Computed values

In2GaAl2As5 [C2], (100) surface, 9.2 Å film by r2SCAN -> E_surf 0.99 J/m2
Nb5Al [Cmmm], (010) surface, 20.4 Å film by PET-MAD-S 1.6 (machine-learned potential) -> E_surf 2.55 J/m2
nickel aluminum phosphide Ni₂AlP [P2₁/c, no. 14], (010) facet, 8.2 Å film by rev-vdW-DF2 (remark: doubtful: it includes the strain energy of another functional's geometry) -> E_surf 1.71 J/m2
AsTe₂(11-20) surface [P-3m1, no. 164], 14.5 Å film by r2SCAN -> E_surf 0.23 J/m2